WMoSSe3 (space group P3m1) was studied in PBE0, where its computed widest gap near the Fermi level equals 1.915 eV and its computed gap between filled and empty levels equals 1.915 eV.
Within LAK, a two-dimensional crystal of WMoTe4 is found to have an ionization energy of 4.76 eV.
Substitutional iron on the cobalt site (Fe_Co) (next to 6 Co, 6 Ge and 1 Si) in Co4SiGe3 (space group R3, rhombohedral) (25% Fe doping, in-plane biaxial strain of -1%, (0001) orientation (pseudocubic {111})) was studied in r2SCAN, where its net spin moment of the cell equals 3 μB and its largest spin moment on one atom equals 1.232 μB.
Substitutional antimony on the silicon site (Sb_Si) (next to 2 Ge, 1 Ir and 5 Ni) in IrNi3GeSi3 (space group Pm, monoclinic) (doped with 8.33% antimony) was studied in LDA, where its density of states within about 0.4 eV of the Fermi level equals 0.299 states/eV per atom.